Computed values

formula & symmetry & system & theory & remark & result \\
\hline
wurtzite-type AlN(0001) layer contacted on both sides by grounded RhAl(110) electrodes & - & 8 cation planes thick, CsCl-type RhAl strained to fit the film, abrupt single-domain model, polarized from bottom to top, with one N vacancy in the outermost layer at the top interface, one per 83 Å², neutral cell, planes counted from the interface that the polarization points away from & r2SCAN+rVV10 & not checked against measurements; the electrode is strained by up to 6.4% & plane-resolved DOS at E = E_F in cation plane no. 1 0.0045 per eV per cation; plane-resolved DOS at E = E_F in cation plane no. 2 0.00090 per eV per cation; plane-resolved DOS at E = E_F in cation plane no. 3 8.3e-05 per eV per cation; plane-resolved DOS at E = E_F in cation plane no. 4 1.8e-05 per eV per cation; plane-resolved DOS at E = E_F in cation plane no. 5 5.6e-05 per eV per cation; plane-resolved DOS at E = E_F in cation plane no. 6 0.00061 per eV per cation \\
O on As's site near the interface of Al2O3 on As-terminated In0.5Ga0.5As(001) & - & 4.4 Å into the In0.5Ga0.5As from interface 1, the upper As-terminated (001) face of In0.5Ga0.5As against Al2O3, at a site bonded to 2 Ga + 2 In, Fermi level at the VBM of In0.5Ga0.5As, against O2 molecules and grey As & r2SCAN & one site in one model; not checked against measurements & ΔH_f (q = +1) -0.67 eV; ΔH_f (q = 0) -0.25 eV \\
4H-SiC & P63mc & B on C's site next to B on C's site, 4H polytype, charge 0, on the C site with 4 Si at 1.89 Å & r2SCAN & such values missed their lab check; the frozen core may make Si's shifts 10 to 20% too large & initial-state shift in Si 2p core-electron binding energy (ΔCEBE) from its perfect-crystal value, for a single atom 1.4 Å from the defect center -0.33 eV; initial-state shift in Si 2p core-electron binding energy (ΔCEBE) from its perfect-crystal value, for a single atom 2.4 Å from the defect center -0.61 eV; Si 2p ΔBE (initial state, defective minus perfect crystal, 3-atom average at 2.5 Å from the defect center) -0.59 eV; Si 2p ΔBE (initial state, defective minus perfect crystal, 2-atom average at 3.3 Å from the defect center) 0.09 eV \\
CCHCHCHC(a) → CHCHCHC(a) + C(a) on the rhodium (100) surface & - & - & r2SCAN+rVV10//rev-vdW-DF2 & not checked against measurements & reaction energy with each species adsorbed separately -0.42 eV \\
InAlP₂:Sn (P-4m2, [Sn] = 6.8×10²⁰ cm⁻³, 6.25% of Al sites) & - & ordered alloy, periodic dopants in charge state q = 0, undoped lattice parameters from r2SCAN, w/o SOC & TASK on r2SCAN geometries & not checked against measurements & theoretical ε̄_s(maj) − E_V of the in-gap Sn s level, majority spin 2.07 eV; theoretical E_min − E_VBM of the majority-spin Sn s in-gap band 1.96 eV; theoretical upper band edge of the in-gap Sn s level (majority spin) above the VB edge 2.15 eV; fractional occupation of the majority-spin Sn s level within the gap 100 %; localisation on Sn of the majority-spin Sn s defect level in the gap 29 % \\
Ir(111), with a quarter layer of O in fcc hollows (2×2) & - & band of the Ir-C stretch of CH2 bonded to C and Ir (one mode per cell) at the reacting site after the step Ru(EtCp)2 → C14H17Ru* + H* (Ru(EtCp)2 dissociates at a C-H bond of an ethyl's CH3), 1.0 nm² cell & r2SCAN+rVV10 & not checked against measurements; the product may have lower forms & infrared band strength per cell for out-of-plane polarisation 0.1 km/mol \\
gaseous CoCp(CO)(OH2) & - & name: aqua(carbonyl)(cyclopentadienyl)cobalt & binary-encounter-Bethe (BEB) theory on Hartree-Fock orbitals with an ωB97M-V threshold & not checked against measurements; its ionization threshold is unsure; a ground state's spin is unsure & total ionization cross section at an incident electron energy of 8 eV 0.339 Å²; total ionization cross section at an incident electron energy of 10 eV 1.13 Å²; total ionization cross section at an incident electron energy of 12 eV 2.08 Å²; total ionization cross section at an incident electron energy of 15 eV 3.41 Å²; total ionization cross section at an incident electron energy of 20 eV 6.61 Å²; total ionization cross section at an incident electron energy of 30 eV 12.0 Å² \\
an extra Nb atom in amorphous W4N & - & relaxed from the largest voids, mean over sites & r2SCAN & a learned potential made the glass & Bader charge of Nb at its equilibrium site 1.20 e; volume enclosed by the zero-flux surfaces around Nb at its equilibrium site 13.0 Å³; magnetic moment of Nb at its equilibrium site 0 μ_B; separation of the niobium atom from its closest neighbor in the relaxed state 2.24 Å \\